Computed values

HSE06 ΔSCF on r2SCAN+rVV10 geometries predicts that a C atom (in C6H16NSi; bonded to H, N and 2 C; one of 2 alike) of reacted SiH3(NiPr2) (split into C6H16NSi (on O) and H (on Si)) on dehydrated amorphous SiO$_{2}$ with strained, exposed Si sites and 1.4 free OH/nm² (surface coverage 0.69 nm⁻²) (remark: not checked against measurements; one small patch, and a learned potential made the glass; the surface is metastable, as it has a lower form; other products may be lower) has a core-level C 1s binding-energy shift (relative to C bonded to H, N and 2 C in gaseous SiH3(NiPr2)) of -0.15 eV.